{"formula": "Ce-doped t-ZrO2 (P42/nmc) at 12.5% of cation sites, with dopants filling successive neighbouring cation planes perpendicular to the polar-phase c axis", "case": "variable-cell relaxation to zero stress, Zr28Ce4O64 supercell", "xc": "r²SCAN+rVV10", "remark": "this method missed its lab check", "energy difference from the polar Pca2_1 phase, E − E(Pca2_1) [meV per formula unit]": 1.1}
{"formula": "non-crystalline InGaZnO4", "case": "O atom (neighbours Zn at 1.95 Å (which has 4 O), Zn at 1.99 Å (5 O), Zn at 2.07 Å (4 O), In at 2.08 Å (5 O)), sample 5, generated by quenching, no defect introduced, smeared by 1 eV, energy axis anchored to the peak position measured for ZnO", "xc": "r²SCAN with a full core hole", "remark": "such values missed their lab check; a learned potential made the glass", "photon energy at which the O K-edge absorption cross section first reaches 0.25 Mb [eV]": 531.88, "O K-edge XAS centroid (528–548 eV) [eV]": 538.59, "E_peak (O K-edge XAS, peak 1 of 3) [eV]": 534.5, "photon energy of O K-edge absorption peak 2 of 3 [eV]": 538.0, "O K-edge photoabsorption peak location (no. 3 of 3) [eV]": 541.9}
{"formula": "wurtzite GaN with Sr on 12.5% of the cation sites and Zr on 12.5% of the cation sites", "case": "stress-free, one quasi-random Ga36Sr6Zr6N48 cell", "xc": "r²SCAN+rVV10", "effective coordination number around N": 3.5, "average first-shell bond length of N [Å]": 1.981}
{"formula": "BAs", "sg": "F-43m, #216", "case": "germanium on an arsenic site at a coherent twin boundary (CTB) on (111), rotational twin, defect charge q = -1", "xc": "r²SCAN (VASP)", "remark": "not checked against measurements; uncertain by about 0.005 eV from the potential step across the fault", "dopant segregation energy at the site closest to the fault plane, taken from the side of the polar fault with the lower dopant energy, negative values meaning segregation is favored [eV]": -0.013}